{"compound": "MgAg2GeO4", "space_group": "I-4", "method": "DFT-PBEsol", "lowest zone-center optical phonon frequency (negative if imaginary) [cm-1]": 26.99}
{"compound": "Ag2Au3Ba3", "space_group": "Cmcm", "method": "MACE-MPA-0 (machine-learned potential)", "lowest zone-center optical phonon frequency (negative if imaginary) [cm-1]": 21.64}
{"compound": "Co4Rh2Ir", "space_group": "C2/m", "method": "MACE-MPA-0 (machine-learned potential)", "lowest zone-center optical phonon frequency (negative if imaginary) [cm-1]": 104.3}
{"compound": "AgSc3Mg4", "space_group": "P4/mmm", "method": "DFT-PBEsol", "lowest zone-center optical phonon frequency (negative if imaginary) [cm-1]": 68.23}
{"compound": "Y2Mg6Ca", "space_group": "P6/mmm", "method": "MACE-MPA-0 (machine-learned potential)", "lowest zone-center optical phonon frequency (negative if imaginary) [cm-1]": 78.21}
{"compound": "Zn3Be2SSe4", "space_group": "I-4m2", "method": "DFT-PBEsol", "lowest zone-center optical phonon frequency (negative if imaginary) [cm-1]": 56.66}
{"compound": "Y3Sb2Se", "space_group": "P-3m1", "method": "PET-OMAD-S (machine-learned potential)", "lowest zone-center optical phonon frequency (negative if imaginary) [cm-1]": 87.25}
{"compound": "BiSrNa", "space_group": "P-62m", "method": "PET-OMAD-S (machine-learned potential)", "lowest zone-center optical phonon frequency (negative if imaginary) [cm-1]": 58.36}
{"compound": "CuY2Te", "space_group": "Cmcm", "method": "PET-OMat-S (machine-learned potential)", "lowest zone-center optical phonon frequency (negative if imaginary) [cm-1]": 45.70}
{"compound": "W6Ta", "space_group": "I4/mmm", "method": "DFT-PBEsol", "lowest zone-center optical phonon frequency (negative if imaginary) [cm-1]": 80.11}
{"compound": "InSbSTe2", "space_group": "Pm", "method": "PET-MAD-S 1.6+D3(BJ) (machine-learned potential)", "lowest zone-center optical phonon frequency (negative if imaginary) [cm-1]": 38.42}
{"compound": "Rh3Ti2", "space_group": "I4/mmm", "method": "PET-OMAD-S (machine-learned potential)", "lowest zone-center optical phonon frequency (negative if imaginary) [cm-1]": 87.85}
{"compound": "YVGe", "space_group": "P4/nmm", "method": "DFT-PBEsol", "lowest zone-center optical phonon frequency (negative if imaginary) [cm-1]": 111.1}
{"compound": "ZnCuNiRh", "space_group": "F-43m", "method": "DFT-PBEsol", "lowest zone-center optical phonon frequency (negative if imaginary) [cm-1]": 174.8}
{"compound": "Ga2Ca4N", "space_group": "I41/amd", "method": "PET-OMAD-S (machine-learned potential)", "lowest zone-center optical phonon frequency (negative if imaginary) [cm-1]": 61.04}
{"compound": "NiO2F", "space_group": "C2221", "method": "DFT-PBEsol", "lowest zone-center optical phonon frequency (negative if imaginary) [cm-1]": 122.7}